{"compound": "Pt2LiH7", "space_group": "I4/mmm", "method": "DFT (r2SCAN)", "q_Bader(H) [e]": -0.12}
{"compound": "Ir2LiH6", "space_group": "Fm-3m", "method": "DFT (r2SCAN)", "q_Bader(H) [e]": -0.23}
{"compound": "Pd2LiH4", "space_group": "Fd-3m", "method": "DFT (r2SCAN)", "q_Bader(H) [e]": -0.27}